Relaxed structures from a DFT study of these cases:
- (cyclopentadienyl)tris(dimethylamido)hafnium adsorbed on a full inhibitor layer of octylphosphonic acid (bound by OctPO3H2 + OH* → PC8H17O3* + H* + H2O; 5.0 per nm²) on amorphous HfO2 with 6.7 OH per nm²
- the reaction [C8H17O3P]H* + HfCp(NMe2)3 → [C8H17O3P]Hf(C5H5)(NMe2)2* + HNMe2 (HfCp(NMe2)3 = (cyclopentadienyl)tris(dimethylamido)hafnium) at a full inhibitor layer of octylphosphonic acid (bound by OctPO3H2 + OH* → PC8H17O3* + H* + H2O; 5.0 per nm²) on amorphous HfO2 with 6.7 OH per nm²
- the reaction O-H* + HfCp(NMe2)3 → O-Hf(C5H5)(NMe2)2* + HNMe2 (HfCp(NMe2)3 = (cyclopentadienyl)tris(dimethylamido)hafnium) at a full inhibitor layer of octylphosphonic acid (bound by OctPO3H2 + OH* → PC8H17O3* + H* + H2O; 5.0 per nm²) on amorphous HfO2 with 6.7 OH per nm²
- (cyclopentadienyl)tris(dimethylamido)hafnium adsorbed on a full inhibitor layer of octylphosphonic acid (bound by OctPO3H2 + OH* → PC8H17O3* + H* + H2O; 5.0 per nm²), less one molecule per cell, on amorphous HfO2 with 6.7 OH per nm²
- the reaction [C8H17O3P]H* + HfCp(NMe2)3 → [C8H17O3P]Hf(C5H5)(NMe2)2* + HNMe2 (HfCp(NMe2)3 = (cyclopentadienyl)tris(dimethylamido)hafnium) at a full inhibitor layer of octylphosphonic acid (bound by OctPO3H2 + OH* → PC8H17O3* + H* + H2O; 5.0 per nm²), less one molecule per cell, on amorphous HfO2 with 6.7 OH per nm²
- the reaction O-H* + HfCp(NMe2)3 → O-Hf(C5H5)(NMe2)2* + HNMe2 (HfCp(NMe2)3 = (cyclopentadienyl)tris(dimethylamido)hafnium) at a full inhibitor layer of octylphosphonic acid (bound by OctPO3H2 + OH* → PC8H17O3* + H* + H2O; 5.0 per nm²), less one molecule per cell, on amorphous HfO2 with 6.7 OH per nm²

They can include metastable forms and reference structures, such as a clean host or a free molecule. Learned potentials proposed many of the starting structures, and made any amorphous part.

A slab (C48H116Hf28O75P6), relaxed in r2SCAN+rVV10 with the first 49 atoms held:
273
Lattice="11.0452 0 0 -0.3012 10.8186 0 0 0 37.5" pbc="T T F"
H 3.936 6.808 6
O 4.147 7.473 6.655
H 0.503 1.544 7.021
H 2.618 3.776 7.005
O 1.034 0.885 7.479
O 1.971 3.436 7.627
H 6.892 8.544 7.691
O 1.544 9.102 7.87
O 9.528 8.735 8.066
Hf 3.057 7.979 8.209
H 4.377 10.627 8.22
O 2.018 6.307 8.3
O 4.565 9.685 8.312
O 6.901 8.257 8.61
Hf -0.088 9.996 8.559
O 10.165 4.413 8.75
Hf 2.333 1.742 8.914
O 4.261 1.958 8.916
Hf 1.026 4.792 8.981
H 6.879 6.044 8.958
O 9.872 0.572 9.287
O 6.962 5.309 9.578
O 7.571 2.533 9.751
Hf 8.725 8.243 9.782
O 1.72 0.124 9.932
Hf 5.617 9.168 10.042
O 1.548 3.061 10.13
Hf 8.717 4.309 10.109
O 3.958 7.954 10.117
Hf 5.618 2.347 10.356
O 9.403 6.454 10.39
O 10.53 9.066 10.431
O 5.564 0.263 10.567
Hf 8.797 1.012 10.78
O 7.66 9.826 10.836
O 0.983 5.385 10.872
O 5.046 4.194 10.951
O 6.887 7.56 10.973
O 9.74 2.813 11.216
Hf 6.206 5.764 11.69
O 1.466 8.172 11.661
Hf 0.733 10.249 11.7
Hf -0.152 6.857 11.828
Hf 0.517 3.438 11.92
O 7.726 4.499 11.956
O 4.279 2.079 12.061
O 6.846 1.814 12.203
Hf 3.387 7.977 12.179
O 5.192 9.052 12.168
O 9.957 0.205 12.235
O 1.028 1.487 12.413
O 4.21 6.1 12.378
O 2.769 10.079 12.524
O 10.281 5.036 12.565
Hf 5.301 0.36 12.733
Hf 4.009 3.952 12.731
O 9.406 8.113 12.739
Hf 7.385 8.668 12.731
O 2.102 3.974 13.178
O 6.831 6.834 13.424
O 6.777 10.42 13.465
Hf 7.369 3.117 13.656
O 0.414 9.925 13.696
Hf 10.672 1.086 13.945
O 5.621 4.266 13.891
O 0.347 6.859 13.979
O -0.068 3.153 14.17
O 8.767 1.795 14.32
O 2.945 8 14.293
O 4.218 0.192 14.476
Hf 10.125 5.151 14.543
Hf 2.245 9.857 14.607
O 6.271 1.605 14.656
O 8.151 4.767 14.718
Hf 10.085 8.577 14.692
O 7.895 8.733 14.84
H 4.623 7.144 14.986
O 3.841 2.912 15.202
Hf 1.793 3.461 15.22
O 9.58 10.516 15.24
Hf 7.861 0.141 15.255
O 1.428 1.207 15.267
O 3.022 5.293 15.352
Hf 7.391 6.74 15.425
O 5.252 6.662 15.55
O 9.434 6.831 15.594
O 0.6 4.978 15.809
Hf 1.685 6.806 15.814
O 0.796 8.685 15.839
Hf 4.843 4.678 15.921
Hf 4.837 1.252 16.059
H 1.222 1.046 16.206
O 2.98 10.361 16.64
O 5.935 10.631 16.573
O 6.232 3.013 16.66
O 6.695 5.294 16.992
O 8.476 0.95 17.199
O 3.084 7.922 17.178
O 7.184 7.872 17.186
O 1.996 3.044 17.264
O 8.687 3.768 17.371
P 7.204 3.89 17.51
H 6.214 10.313 17.481
H 0.673 9.232 17.604
O 4.043 4.39 17.799
O 1.045 6.447 17.765
P 2.781 9.291 17.762
O 10.903 1.461 17.855
O 4.091 1.87 17.931
H 9.29 5.084 17.977
O 9.802 9.996 18.015
H 10.924 2.42 18.084
P 9.585 0.652 18.161
P 3.23 3.124 18.162
O 1.317 9.423 18.319
O 9.679 5.939 18.367
H 9.328 9.306 18.541
P 7.075 8.244 18.646
P 0.17 5.697 18.773
H 8.943 7.137 18.921
O 6.773 9.692 18.89
O 0.33 4.236 18.995
H 4.932 7.358 19.127
H 4.75 9.641 19.096
H 3.874 0.098 19.155
C 6.734 3.596 19.224
H 6.167 6.14 19.181
C 3.683 9.829 19.203
H 6.613 2.505 19.258
O 8.517 7.976 19.296
H 5.734 4.006 19.371
C 5.939 7.154 19.507
H 8.01 0.897 19.854
C 9.1 0.925 19.866
C 2.929 3.266 19.922
H 9.417 1.936 20.139
H 8.721 3.805 20.069
H 2.596 4.293 20.092
H 0.121 7.694 20.076
H 0.974 2.456 20.236
C 7.687 4.045 20.331
C 0.43 6.66 20.268
H 2.255 1.257 20.398
H 3.935 3.175 20.354
H 7.663 5.135 20.436
H 1.523 6.702 20.356
C 3.155 9.33 20.548
H 9.231 9.707 20.457
C 1.983 2.296 20.618
H 2.067 9.437 20.586
H 3.36 8.262 20.664
C 9.318 10.708 20.871
C 6.018 7.264 21.03
H 10.681 0.055 21.074
H 5.183 5.304 21.306
H 5.813 8.292 21.347
H 7.046 7.055 21.35
H 7.293 2.306 21.534
H 3.81 0.346 21.608
H -0.006 5.029 21.597
C -0.169 6.112 21.553
H 9.79 6.26 21.558
H 4.032 6.59 21.552
H 4.866 10.069 21.647
C 7.298 3.395 21.656
C 5.074 6.303 21.742
C 3.771 10.104 21.708
H 6.262 3.663 21.897
H 7.436 10.689 21.881
C 2.007 2.54 22.124
C 8.499 10.725 22.156
H 1.771 3.596 22.318
H 0.023 1.829 22.543
H 3.027 2.389 22.505
H 8.731 8.617 22.513
H 1.268 0.602 22.682
H 8.946 0.851 22.695
H 9.211 3.42 22.66
H 1.548 6.688 22.699
C 8.182 3.759 22.84
C 0.455 6.774 22.775
H 0.24 7.85 22.759
C 1.046 1.655 22.901
H 8.244 4.851 22.935
H 2.215 9.597 23.107
C 3.312 9.597 23.067
C 8.796 9.554 23.084
C 5.312 6.226 23.243
H 3.61 8.548 23.188
H 6.341 5.891 23.429
H 4.453 4.278 23.524
H 9.826 9.619 23.454
H 3.313 5.588 23.733
H 5.242 7.23 23.684
C 4.346 5.285 23.949
H 6.806 9.413 23.857
H 3.849 0.645 24.106
H 7.664 2.068 24.068
C 7.655 3.163 24.14
H 0.207 5.096 24.086
C 0 6.175 24.093
H 9.957 6.269 24.187
C 3.86 10.418 24.227
H 4.956 10.429 24.182
H 6.599 3.44 24.254
C 7.825 9.503 24.255
C 1.1 1.87 24.407
H 0.805 2.901 24.643
H 7.991 7.408 24.719
H 2.136 1.773 24.751
H 7.854 10.46 24.794
H 10.221 1.031 24.907
H 0.189 10.69 24.9
C 0.229 0.898 25.189
H 1.76 6.747 25.191
C 8.066 8.371 25.242
H 9.48 3.369 25.278
C 0.669 6.806 25.305
H 0.43 7.878 25.339
C 8.412 3.596 25.388
H 8.349 4.688 25.491
C 4.545 5.215 25.457
H 9.091 8.43 25.631
H 2.323 9.891 25.643
C 3.42 9.906 25.59
H 3.923 3.177 25.659
H 5.601 5.012 25.677
H 3.735 8.86 25.702
H 2.628 4.336 25.859
H 4.328 6.194 25.904
H 6.06 8.325 26.006
C 3.679 4.147 26.11
C 7.08 8.389 26.404
H 8.018 1.848 26.569
H 0.501 5.078 26.572
C 0.265 6.15 26.617
H 3.892 0.93 26.686
C 0.376 1.041 26.697
C 7.876 2.932 26.651
H 6.791 3.086 26.7
H 10.221 6.21 26.737
H 5.06 10.796 26.656
C 3.97 10.722 26.753
H 7.232 6.291 26.917
H 7.146 9.357 26.914
H 1.432 0.918 26.965
H 0.108 2.062 26.989
H 9.515 0.151 27.227
H 10.559 9.832 27.213
C 7.312 7.266 27.404
C 10.575 0.038 27.469
C 3.843 4.065 27.62
H 2.033 6.761 27.671
C 0.948 6.76 27.834
H 8.311 7.335 27.845
H 9.608 3.31 27.905
C 8.524 3.445 27.93
H 4.878 3.838 27.892
H 0.659 7.814 27.921
H 3.208 3.286 28.051
H 8.335 4.512 28.064
H 3.578 5.011 28.098
C 3.612 10.123 28.106
H 6.585 7.29 28.218
H 4.032 9.118 28.207
H 2.528 10.035 28.221
H 10.685 0.156 28.549
H 8.144 2.924 28.811
H 3.989 10.728 28.932
H 0.936 4.979 29.065
C 0.617 6.023 29.123
H 10.585 6.027 29.31
H 1.108 6.475 29.987

A slab (C51H122Hf29N3O73P5), relaxed in r2SCAN+rVV10 with the first 49 atoms held:
283
Lattice="11.0452 0 0 -0.3012 10.8186 0 0 0 40" pbc="T T F"
H 3.936 6.808 6
O 4.147 7.473 6.655
H 0.503 1.544 7.021
H 2.618 3.776 7.005
O 1.034 0.885 7.479
O 1.971 3.436 7.627
H 6.892 8.544 7.691
O 1.544 9.102 7.87
O 9.528 8.735 8.066
Hf 3.057 7.979 8.209
H 4.377 10.627 8.22
O 2.018 6.307 8.3
O 4.565 9.685 8.312
O 6.901 8.257 8.61
Hf -0.088 9.996 8.559
O 10.165 4.413 8.75
Hf 2.333 1.742 8.914
O 4.261 1.958 8.916
Hf 1.026 4.792 8.981
H 6.879 6.044 8.958
O 9.872 0.572 9.287
O 6.962 5.309 9.578
O 7.571 2.533 9.751
Hf 8.725 8.243 9.782
O 1.72 0.124 9.932
Hf 5.617 9.168 10.042
O 1.548 3.061 10.13
Hf 8.717 4.309 10.109
O 3.958 7.954 10.117
Hf 5.618 2.347 10.356
O 9.403 6.454 10.389
O 10.53 9.066 10.431
O 5.564 0.263 10.567
Hf 8.797 1.012 10.78
O 7.66 9.826 10.836
O 0.983 5.385 10.872
O 5.046 4.194 10.951
O 6.887 7.56 10.973
O 9.74 2.813 11.216
Hf 6.206 5.764 11.69
O 1.466 8.172 11.661
Hf 0.733 10.249 11.7
Hf -0.152 6.857 11.828
Hf 0.517 3.438 11.92
O 7.726 4.499 11.956
O 4.279 2.079 12.061
O 6.846 1.814 12.203
Hf 3.387 7.977 12.179
O 5.192 9.052 12.168
O 9.978 0.187 12.227
O 1.031 1.484 12.398
O 4.229 6.106 12.399
O 2.779 10.094 12.517
O 10.299 5.041 12.615
Hf 5.294 0.348 12.707
Hf 7.397 8.677 12.732
Hf 4.034 3.954 12.759
O 9.41 8.117 12.754
O 2.121 3.963 13.146
O 6.838 6.835 13.406
O 6.774 10.428 13.463
Hf 7.394 3.104 13.66
O 0.421 9.921 13.7
Hf 10.715 1.075 13.934
O 5.634 4.211 13.941
O 0.361 6.889 13.975
O 8.823 1.761 14.216
O -0.023 3.144 14.186
O 2.957 8.024 14.258
O 4.26 0.244 14.453
Hf 10.147 5.112 14.609
Hf 2.274 9.921 14.59
Hf 10.125 8.536 14.716
O 6.38 1.644 14.791
O 8.154 4.739 14.76
H 4.698 6.933 14.828
O 7.908 8.725 14.862
Hf 7.874 0.151 15.244
O 1.513 1.167 15.199
Hf 1.826 3.492 15.212
O 3.829 2.863 15.267
O 3.113 5.25 15.29
O 9.618 10.503 15.334
Hf 7.404 6.722 15.38
O 5.289 6.576 15.508
O 9.45 6.807 15.62
Hf 1.823 6.835 15.722
O 0.7 5.077 15.785
O 0.85 8.694 15.853
Hf 4.911 4.598 16.05
H 1.304 1.097 16.15
Hf 4.839 1.261 16.128
O 5.953 10.488 16.514
O 3.054 10.403 16.616
H 10.474 0.341 16.702
O 5.933 2.944 16.869
H 6.897 2.886 16.884
H 5.945 9.578 16.851
O 8.309 1.356 16.959
O 9.785 3.428 17.006
O 3.286 7.973 17.036
O 6.747 5.405 17.091
O 1.809 3.033 17.231
O 10.767 1.071 17.317
O 7.069 7.779 17.285
P 9.53 2.053 17.566
H 0.864 9.093 17.646
P 2.955 9.29 17.7
O 3.849 4.36 17.818
O 1.385 6.537 17.765
O 3.874 1.819 17.962
H 10.414 4.393 17.973
P 3.036 3.087 18.149
P 6.944 6.532 18.193
O 1.514 9.37 18.334
O 10.252 7.367 18.649
O 10.788 4.867 18.8
P 0.314 6.307 18.804
H 4.614 6.347 18.767
H 9.269 6.934 18.818
H 5.02 9.433 18.876
O 8.141 6.289 19.065
C 3.987 9.704 19.107
H 3.953 10.791 19.211
H 8.395 10.769 19.246
C 9.326 2.018 19.349
C 5.534 6.603 19.295
H 8.375 2.516 19.568
H 5.467 7.659 19.552
H 10.349 0.17 19.776
H 10.112 2.625 19.808
C 2.439 3.172 19.833
H 1.46 3.655 19.767
H 5.203 3.849 19.85
H 6.91 4.206 19.815
C 9.337 0.578 19.876
H 1.814 1.097 19.852
H 3.328 7.941 20.153
H 3.093 3.832 20.407
C 6.007 4.319 20.421
H 2.002 5.986 20.449
C 3.464 9.005 20.364
C 2.32 1.81 20.513
C 1.001 6.43 20.46
C 5.713 5.805 20.593
H 2.466 9.396 20.576
H 3.325 1.409 20.69
H 1.123 7.496 20.67
H 4.798 5.935 21.181
H 6.525 6.26 21.171
H 8.126 9.169 21.221
C 8.876 0.457 21.322
H -0.012 4.708 21.262
H 7.834 0.789 21.403
H 6.243 2.504 21.543
C 0.129 5.761 21.525
H 10.173 6.207 21.518
H 5.328 8.766 21.46
H 0.536 2.208 21.649
C 4.309 9.14 21.624
C 6.191 3.58 21.749
C 1.576 1.912 21.836
H 9.743 9.526 21.785
C 8.697 9.855 21.861
H 4.41 10.197 21.904
H 9.46 1.139 21.955
H 0.854 10.629 22.052
H 4.108 3.857 22.238
H 7.155 3.851 22.198
H 2.015 2.719 22.437
H 3.551 7.304 22.426
C 1.609 0.621 22.638
C 3.64 8.351 22.745
H 2.656 0.331 22.801
C 5.075 3.839 22.759
H 1.78 5.524 22.888
C 0.73 5.847 22.922
H 2.609 8.708 22.863
H 5.194 4.838 23.196
H 0.749 6.892 23.26
H 7.766 7.62 23.313
C 8.231 9.725 23.304
H 7.178 10.031 23.377
H 4.756 1.828 23.458
H 0.042 3.937 23.621
H 10.896 0.961 23.836
H 9.422 7.985 23.756
C 4.979 2.816 23.884
C -0.018 4.987 23.934
H 9.96 5.246 23.92
C 8.385 8.326 23.885
H 8.79 10.432 23.931
C 0.914 0.737 23.986
H 5.377 8.075 23.989
C 4.331 8.388 24.097
H 2.973 3.407 24.333
H 0.293 9.453 24.345
H 5.948 2.718 24.391
H 1.328 1.597 24.525
H 4.358 9.421 24.473
H 3.694 6.447 24.759
C 0.759 10.311 24.849
C 3.895 3.195 24.887
H 1.825 10.062 24.945
C 3.63 7.486 25.108
H 2.558 7.725 25.128
H 1.608 5.004 25.347
H 4.174 4.139 25.371
C 0.518 5.123 25.353
H 7.403 6.186 25.414
C 8.006 8.269 25.358
H 3.395 1.172 25.493
H 6.996 8.672 25.482
H 0.336 6.143 25.715
C 3.613 2.143 25.948
H 9.082 6.459 25.882
C 8.071 6.871 25.948
H 8.656 8.942 25.927
H 0.191 3.103 26.015
H 10.133 10.705 26.135
C 0.155 10.478 26.235
H 7.844 1.39 26.274
C -0.085 4.119 26.327
H 9.864 4.161 26.271
H 5.267 7.394 26.504
C 4.188 7.583 26.52
H 4.454 2.008 26.631
H 2.747 2.422 26.555
H 5.349 10.681 26.55
H 0.909 0.536 26.714
H 6.316 3.149 26.735
H -0.106 8.369 26.666
H 7.676 4.265 26.947
H 4.068 8.614 26.874
C 7.669 0.654 27.045
H 7.779 6.865 27.001
C 0.344 9.256 27.121
H 3.643 5.588 27.177
C 6.219 10.667 27.19
H 1.407 9.048 27.274
C 6.738 3.906 27.4
H 6.04 4.759 27.405
C 3.51 6.627 27.492
H 2.434 6.815 27.544
C 0.351 4.345 27.769
H 1.445 4.393 27.813
C 8.565 0.329 28.096
H -0.008 5.326 28.101
H -0.117 9.391 28.102
H 2.867 0.629 28.193
H 9.531 0.782 28.261
C 6.405 9.841 28.326
H 0.29 2.294 28.461
H 3.915 6.718 28.503
H 3.758 10.201 28.592
H 9.806 3.163 28.652
C 10.894 3.263 28.716
N 6.943 3.385 28.734
H 5.708 9.108 28.704
C 7.672 10.132 28.879
C 3.576 0.286 28.963
H 3.179 2.905 28.972
Hf 6.585 1.421 29.205
N 4.543 1.31 29.287
H 8.321 4.909 29.256
C 7.391 4.44 29.618
C 3.851 2.505 29.748
H 6.64 5.244 29.69
H 2.977 0.008 29.843
H 0.107 3.48 29.754
H 8.1 9.678 29.76
H 4.559 3.292 30.015
H 3.232 2.289 30.632
H 7.57 4.053 30.622
H 9.144 1.59 30.679
N 7.102 1.408 31.171
C 8.499 1.445 31.551
H 5.2 1.203 32.024
H 8.815 0.518 32.055
H 8.704 2.277 32.243
C 6.247 1.238 32.326
H 6.477 0.308 32.868
H 6.373 2.065 33.041

A slab (C51H122Hf29N3O73P5), relaxed in r2SCAN+rVV10 with the first 49 atoms held:
283
Lattice="11.0452 0 0 -0.3012 10.8186 0 0 0 40" pbc="T T F"
H 3.936 6.808 6
O 4.147 7.473 6.655
H 0.503 1.544 7.021
H 2.618 3.776 7.005
O 1.034 0.885 7.479
O 1.971 3.436 7.627
H 6.892 8.544 7.691
O 1.544 9.102 7.87
O 9.528 8.735 8.066
Hf 3.057 7.979 8.209
H 4.377 10.627 8.22
O 2.018 6.307 8.3
O 4.565 9.685 8.312
O 6.901 8.257 8.61
Hf -0.088 9.996 8.559
O 10.165 4.413 8.75
Hf 2.333 1.742 8.914
O 4.261 1.958 8.916
Hf 1.026 4.792 8.981
H 6.879 6.044 8.958
O 9.872 0.572 9.287
O 6.962 5.309 9.578
O 7.571 2.533 9.751
Hf 8.725 8.243 9.782
O 1.72 0.124 9.932
Hf 5.617 9.168 10.042
O 1.548 3.061 10.13
Hf 8.717 4.309 10.109
O 3.958 7.954 10.117
Hf 5.618 2.347 10.356
O 9.403 6.454 10.389
O 10.53 9.066 10.431
O 5.564 0.263 10.567
Hf 8.797 1.012 10.78
O 7.66 9.826 10.836
O 0.983 5.385 10.872
O 5.046 4.194 10.951
O 6.887 7.56 10.973
O 9.74 2.813 11.216
Hf 6.206 5.764 11.69
O 1.466 8.172 11.661
Hf 0.733 10.249 11.7
Hf -0.152 6.857 11.828
Hf 0.517 3.438 11.92
O 7.726 4.499 11.956
O 4.279 2.079 12.061
O 6.846 1.814 12.203
Hf 3.387 7.977 12.179
O 5.192 9.052 12.168
O 9.981 0.187 12.225
O 1.032 1.485 12.395
O 4.227 6.106 12.396
O 2.777 10.095 12.518
O 10.303 5.041 12.625
Hf 5.295 0.35 12.707
Hf 7.397 8.676 12.731
Hf 4.035 3.955 12.758
O 9.41 8.116 12.753
O 2.122 3.964 13.146
O 6.835 6.837 13.406
O 6.776 10.429 13.461
Hf 7.392 3.107 13.657
O 0.419 9.921 13.7
Hf 10.719 1.075 13.931
O 5.632 4.212 13.942
O 0.361 6.893 13.979
O 8.825 1.763 14.2
O -0.017 3.141 14.19
O 2.958 8.024 14.259
O 4.266 0.236 14.455
Hf 10.145 5.103 14.622
Hf 2.274 9.922 14.59
Hf 10.125 8.534 14.715
O 6.376 1.644 14.784
O 8.149 4.743 14.754
H 4.699 6.932 14.836
O 7.91 8.725 14.858
Hf 7.873 0.159 15.235
O 1.527 1.163 15.189
Hf 1.833 3.493 15.213
O 3.832 2.862 15.269
O 3.119 5.25 15.296
O 9.614 10.506 15.335
Hf 7.406 6.723 15.38
O 5.291 6.575 15.514
O 9.452 6.805 15.626
Hf 1.823 6.838 15.72
O 0.711 5.08 15.782
O 0.85 8.699 15.853
H 1.314 1.098 16.14
Hf 4.837 1.26 16.128
Hf 4.915 4.597 16.054
O 5.97 10.502 16.529
O 3.061 10.398 16.615
H 10.455 0.388 16.659
O 8.301 1.432 16.914
O 5.932 2.941 16.868
H 6.895 2.861 16.88
H 5.964 9.59 16.862
O 9.789 3.497 16.95
O 3.281 7.969 17.043
O 6.759 5.406 17.092
O 10.759 1.137 17.25
O 1.81 3.034 17.233
O 7.075 7.783 17.279
P 9.528 2.123 17.511
H 0.866 9.098 17.632
P 2.953 9.29 17.702
O 3.852 4.353 17.826
O 1.358 6.554 17.763
O 3.871 1.813 17.965
H 10.414 4.43 17.963
P 3.035 3.082 18.155
P 6.939 6.54 18.19
O 1.509 9.377 18.328
H 4.597 6.38 18.695
O 10.245 7.375 18.716
O 10.779 4.874 18.807
P 0.312 6.313 18.824
H 9.257 6.938 18.864
H 5.014 9.444 18.884
O 8.121 6.305 19.086
C 3.979 9.712 19.111
H 3.941 10.8 19.205
H 8.029 0.373 19.325
C 9.362 2.064 19.296
C 5.504 6.61 19.255
H 9.423 10.759 19.25
H 5.444 7.663 19.529
H 8.604 2.787 19.613
C 9.017 0.632 19.721
H 10.316 2.392 19.723
C 2.434 3.167 19.84
H 1.455 3.647 19.768
H 6.929 4.252 19.818
H 1.797 1.095 19.89
H 5.248 3.781 19.854
H 3.335 7.956 20.179
H 3.085 3.836 20.409
C 6.015 4.325 20.411
H 2.047 5.989 20.423
C 3.458 9.025 20.374
C 2.321 1.811 20.535
C 5.631 5.796 20.548
C 1.036 6.408 20.466
H 2.455 9.408 20.577
H 3.327 1.404 20.691
H 1.137 7.47 20.702
H 9.233 9.115 21.038
H 4.673 5.88 21.074
H 7.517 9.441 21.074
C 9.04 0.382 21.222
H 6.379 6.281 21.185
H 0.119 4.632 21.271
C 0.2 5.692 21.53
H 10.219 6.078 21.511
H 5.327 8.84 21.463
C 8.472 9.733 21.532
H 10.016 0.668 21.631
H 6.437 2.592 21.619
C 4.301 9.191 21.631
H 8.297 1.014 21.725
H 0.561 2.201 21.718
C 6.24 3.661 21.771
C 1.609 1.919 21.878
H 4.38 10.253 21.9
H 0.941 10.628 22.117
H 4.136 3.55 22.192
H 7.142 4.079 22.239
H 2.051 2.74 22.456
H 3.672 7.332 22.48
C 1.685 0.635 22.691
C 5.058 3.822 22.721
H 2.742 0.371 22.833
H 8.768 7.293 22.76
H 7.085 7.75 22.843
C 3.662 8.392 22.762
H 2.601 8.665 22.834
H 1.843 5.54 22.917
C 0.781 5.821 22.933
H 4.945 4.878 22.995
C 8.432 9.408 23.018
H 0.752 6.871 23.254
C 8.069 7.955 23.286
H 9.405 9.636 23.473
H 7.703 10.058 23.522
H 0.139 3.898 23.649
H 5.181 1.932 23.755
H 10.983 0.899 23.932
C 0.049 4.951 23.948
H 10.023 5.182 23.917
C 5.13 3.002 24
C 1.014 0.72 24.055
H 5.379 8.382 24.075
C 4.295 8.536 24.137
H 3.017 3.206 24.284
H 0.566 9.408 24.36
H 6.057 3.244 24.538
H 7.939 5.436 24.492
H 4.159 9.563 24.501
H 1.406 1.59 24.597
H 6.366 6.21 24.662
H 3.875 6.527 24.752
C 8.033 7.593 24.764
C 3.925 3.274 24.895
C 0.935 10.291 24.901
C 7.402 6.231 25.017
H 2.013 10.133 25.03
C 3.691 7.543 25.124
H 2.6 7.659 25.135
H 3.972 4.314 25.237
H 9.053 7.615 25.17
H 7.478 8.363 25.314
H 1.652 4.996 25.383
C 0.562 5.118 25.373
H 0.373 6.146 25.705
H 3.754 1.301 25.774
H 6.962 1.725 25.849
C 3.795 2.348 26.092
H 0.176 3.115 26.058
H 7.395 5.984 26.079
H 10.233 10.486 26.133
H 9.894 4.23 26.336
C 0.267 10.361 26.266
C -0.057 4.143 26.368
H 5.317 7.613 26.529
C 4.223 7.665 26.544
C 7.235 0.967 26.566
H 0.144 8.231 26.646
H 5.148 10.469 26.564
H 2.88 2.554 26.654
H 0.919 0.442 26.788
H 4.634 2.45 26.784
H 3.972 8.66 26.928
C 6.139 10.68 26.934
H 7.191 3.638 26.957
C 0.539 9.132 27.122
H 9.263 1.603 27.232
H 3.934 5.601 27.155
C 8.45 0.895 27.288
H 1.612 8.983 27.269
C 3.659 6.608 27.483
H 2.568 6.654 27.513
H 1.527 4.335 27.807
C 0.431 4.365 27.796
C 7.173 4.183 27.901
H 6.341 4.904 27.853
C 6.858 9.917 27.882
H 8.101 4.777 27.963
H 0.155 5.378 28.114
H 0.078 9.213 28.109
C 8.104 10.557 28.101
H 3.113 0.186 28.168
H 6.516 9.015 28.37
H 0.198 2.334 28.523
H 4.028 6.734 28.504
H 4.081 9.896 28.731
C 10.929 3.349 28.789
H 9.835 3.361 28.812
H 8.877 10.223 28.778
N 7.037 3.294 29.032
C 3.5 10.779 29.001
Hf 6.68 1.273 29.07
H 3.108 2.506 29.06
N 4.66 1.082 29.306
C 3.867 2.196 29.796
H 0.24 3.546 29.803
H 2.874 10.509 29.866
H 4.495 3.062 30.01
C 7.098 4.07 30.26
H 8.053 4.614 30.339
H 6.298 4.827 30.294
H 9.23 1.512 30.474
H 3.33 1.927 30.718
N 7.298 0.822 30.956
H 6.996 3.427 31.134
C 8.696 1.007 31.286
H 9.209 0.052 31.481
H 5.524 0.076 31.772
C 6.575 0.193 32.038
H 8.815 1.63 32.185
H 6.681 10.018 32.279
H 6.632 0.793 32.959
